DFT results

At the r²SCAN level, a neutral Nb-site vacancy (V_Nb) in TiNbRu4Al2 (space group P4/mmm, #123) (32-atom cell) shows an average outward displacement of the defect's nearest neighbors of -0.048 angstrom and a maximum atomic displacement in the host lattice of 0.048 angstrom.
According to r²SCAN, a neutral La-site vacancy (V_La) in Ba2LaNbO6 (space group C2/m, #12) (40-atom cell) has an average outward displacement of the defect's nearest neighbors of -0.027 angstrom and a maximum atomic displacement in the host lattice of 0.408 angstrom.
At the GGA-PBE level, a neutral Sc-site vacancy (V_Sc) in LaScH4 (space group R-3m, #166) (24-atom cell) shows an average outward displacement of the defect's nearest neighbors of 0.295 angstrom and a maximum atomic displacement in the host lattice of 0.339 angstrom.
At the GGA-PBEsol level, a neutral O-site vacancy (V_O) (next to 2 Ti) in tetragonal PbTiO3 (space group P4mm, #99) (30-atom cell) shows an average outward displacement of the defect's nearest neighbors of 0.123 angstrom and a maximum atomic displacement in the host lattice of 0.175 angstrom.
At the r²SCAN level, a neutral In-site vacancy (V_In) in ScInO3 (space group R-3, #148) (40-atom cell) shows an average outward displacement of the defect's nearest neighbors of 0.187 angstrom and a maximum atomic displacement in the host lattice of 0.247 angstrom.
At the r²SCAN+D3(BJ) level, a neutral Zr-site vacancy (V_Zr) (next to 2 S and 4 Se) in ordered ZrS0.5Se1.5 (space group Cm, #8) (36-atom cell) (remark: doubtful: the cell, or its vacuum, may be too small for this result) shows an average outward displacement of the defect's nearest neighbors of 0.213 angstrom and a maximum atomic displacement in the host lattice of 0.974 angstrom.
At the PBE+D3(BJ) level, a neutral W vacancy in TaWS4 (space group P-6m2) (24-atom cell) shows an average outward displacement of the defect's nearest neighbors of 0.036 angstrom and a maximum atomic displacement in the host lattice of 0.083 angstrom.
According to GGA-PBEsol, a neutral S-site vacancy (V_S) in Ge3SSeTe (space group P3m1, #156) (24-atom cell) has an average outward displacement of the defect's nearest neighbors of -0.063 angstrom and a maximum atomic displacement in the host lattice of 0.164 angstrom.
At the GGA-PBE level, a neutral Si-site vacancy (V_Si) (site 3 of 5) in Co4NiSi10 (space group C2/m, #12) (45-atom cell) shows an average outward displacement of the defect's nearest neighbors of -0.114 angstrom and a maximum atomic displacement in the host lattice of 0.138 angstrom.
According to GGA-PBEsol, a neutral S antisite on the Pb site (S_Pb) in galena (PbS) (32-atom cell) has an average outward displacement of the defect's nearest neighbors of 0.020 angstrom and a maximum atomic displacement in the host lattice of 0.299 angstrom.
At the GGA-PBEsol level, a neutral Ti-site vacancy (V_Ti) in ZrTiNbN3 (space group Imm2, #44) (30-atom cell) shows an average outward displacement of the defect's nearest neighbors of 0.100 angstrom and a maximum atomic displacement in the host lattice of 0.133 angstrom.
According to GGA-PBE, a neutral Zn-on-N antisite (site 5 of 6) in ZnAl6SiN8 (space group Pm) (32-atom cell) has an average outward displacement of the defect's nearest neighbors of 0.330 angstrom and a maximum atomic displacement in the host lattice of 0.405 angstrom.
According to GGA-PBE, a neutral Cl vacancy (next to 3 Ag and 1 Li) in LiAgCl2 (space group P3m1) (36-atom cell) has an average outward displacement of the defect's nearest neighbors of -0.351 angstrom and a maximum atomic displacement in the host lattice of 0.699 angstrom.
According to GGA-PBEsol, a neutral O-site vacancy (V_O) in ordered Ba0.5Sr0.5Zr0.5Ti0.5O3 (space group F-43m, #216) (30-atom cell) has an average outward displacement of the defect's nearest neighbors of 0.100 angstrom and a maximum atomic displacement in the host lattice of 0.112 angstrom.
According to r²SCAN, a neutral N-site vacancy (V_N) (next to 4 Hf and 2 Zr) in ordered Hf0.75Zr0.25N (space group Pm-3m, #221) (32-atom cell) has an average outward displacement of the defect's nearest neighbors of -0.022 angstrom and a maximum atomic displacement in the host lattice of 0.084 angstrom.
According to GGA-PBEsol, a neutral Se-site vacancy (V_Se) (site 4 of 5) in Cd3Zn3SSe5 (space group P3m1, #156) (36-atom cell) has an average outward displacement of the defect's nearest neighbors of -0.574 angstrom and a maximum atomic displacement in the host lattice of 0.707 angstrom.